{"formula": "amorphous Si3N4 film surface with NH2 and NH site densities of 4.3 and 4.3 nm⁻², respectively", "case": "W(CO)6 adsorbed, 1.16 nm² cell", "xc": "r2SCAN+rVV10", "remark": "one patch of a glass that a learned potential made; the slab has a lower form", "change in the cell's dipole moment on adsorption (positive if its positive end points outward) [e Å]": -0.20, "zero-point correction to the adsorption energy [eV]": 0.01, "harmonic entropy of adsorption (250 °C, 1 bar) [J/(mol K)]": -172}
{"formula": "amorphous SiO2 with 4.1 OH per nm²", "case": "RuO4 adsorbed, 1.45 nm² cell", "xc": "r2SCAN+rVV10", "remark": "one patch of a glass that a learned potential made; the slab has a lower form", "change in the cell's dipole moment on adsorption (positive if its positive end points outward) [e Å]": 0.02, "zero-point correction to the adsorption energy [eV]": 0.02, "harmonic entropy of adsorption (250 °C, 1 bar) [J/(mol K)]": -138}
{"formula": "amorphous Al2O3 with 7.2 OH per nm²", "case": "H2 adsorbed on a full inhibitor layer of pyrrole (bound by pyrrole + OH* → C4H4N* + H2O; 2.7 per nm²), 1.11 nm² cell", "xc": "r2SCAN+rVV10", "remark": "one patch of a glass that a learned potential made; the slab has a lower form", "change in the cell's dipole moment on adsorption (positive if its positive end points outward) [e Å]": 0.02, "zero-point correction to the adsorption energy [eV]": 0.08, "harmonic entropy of adsorption (250 °C, 1 bar) [J/(mol K)]": -89}
{"formula": "hydroxylated monoclinic ZrO2(-111), with 4.5 bridging OH per nm²", "case": "H2O adsorbed on a full inhibitor layer of butylphosphonic acid (bound by BuPO3H2 + OH* → PC4H10O3* + H2O; 4.5 per nm²), 1.33 nm² cell", "xc": "r2SCAN+rVV10", "remark": "the reference surface relaxed to a lower form", "change in the cell's dipole moment on adsorption (positive if its positive end points outward) [e Å]": -0.18, "zero-point correction to the adsorption energy [eV]": 0.07, "harmonic entropy of adsorption (250 °C, 1 bar) [J/(mol K)]": -122}
{"formula": "pristine Ru(0001)", "case": "benzenethiol adsorbed, 1.01 nm² cell", "xc": "r2SCAN+rVV10", "change in the cell's dipole moment on adsorption (positive if its positive end points outward) [e Å]": 0.72, "change in work function on adsorption [eV]": -1.33, "zero-point correction to the adsorption energy [eV]": -0.08, "harmonic entropy of adsorption (250 °C, 1 bar) [J/(mol K)]": -218}
{"formula": "pristine Cu(111)", "case": "acetic acid adsorbed, 0.88 nm² cell", "xc": "r2SCAN+rVV10", "change in the cell's dipole moment on adsorption (positive if its positive end points outward) [e Å]": 0.54, "change in work function on adsorption [eV]": -1.10, "zero-point correction to the adsorption energy [eV]": 0.00, "harmonic entropy of adsorption (250 °C, 1 bar) [J/(mol K)]": -150}
{"formula": "amorphous Ta2O5 with 4.7 OH per nm², carrying the product of O-H* + MoF6 → O-MoF5* + HF", "case": "H2 adsorbed, 1.27 nm² cell", "xc": "r2SCAN+rVV10", "remark": "one patch of a glass that a learned potential made; the precursor's own reaction is doubtful; the slab has a lower form", "change in the cell's dipole moment on adsorption (positive if its positive end points outward) [e Å]": 0.04, "zero-point correction to the adsorption energy [eV]": 0.06, "harmonic entropy of adsorption (250 °C, 1 bar) [J/(mol K)]": -73}
{"formula": "pristine Mo(110)", "case": "(diisopropylamino)silane adsorbed, 1.12 nm² cell", "xc": "r2SCAN+rVV10", "change in the cell's dipole moment on adsorption (positive if its positive end points outward) [e Å]": 0.44, "change in work function on adsorption [eV]": -0.74, "zero-point correction to the adsorption energy [eV]": -0.07, "harmonic entropy of adsorption (250 °C, 1 bar) [J/(mol K)]": -201}